First-principles data

vdW-DF3-opt2 gives ordered Cs0.5Rb0.5HI2 in I422 a formation energy of -1.0 eV per atom.